[r2SCAN meta-GGA] spinel Y2MgS4 (space group Fd-3m): rms displacement along one axis at 298 K (Y) = 0.095 Å, rms displacement along one axis at 298 K (Mg) = 0.103 Å, rms displacement along one axis at 298 K (S) = 0.096 Å